Simulation summary

With PBEsol, we obtain for a substitutional F dopant in C (carbon) (space group Fd-3m, #227) (charge state q = 0, spin S = 1/2) (remark: its small supercell probably lowers the symmetry; from a small supercell, whose images affect the defect strongly) a distance from F to C (the nearest C) of 1.39 Å, a stretching force constant between F and C (the nearest C) of 12.3 eV/Å², a distance from F to C (the 2nd nearest C) of 1.93 Å, a stretching force constant between F and C (the 2nd nearest C) of 3.8 eV/Å², a distance from F to C (the 3rd nearest C) of 1.97 Å and a stretching force constant between F and C (the 3rd nearest C) of 4.2 eV/Å².